Computed values

Within scalar-relativistic r2SCAN, a free pair of neutral fluorine and xenon atoms (different orbitals for different spins, lowest state found) is found to have a N↑ − N↓ at 1.1 Å separation of 1, a N↑ − N↓ at 1.2 Å separation of 1, a N↑ − N↓ at 1.3 Å separation of 1, a N↑ − N↓ at 1.4 Å separation of 1, a N↑ − N↓ at 1.5 Å separation of 1 and a N↑ − N↓ at 1.6 Å separation of 1.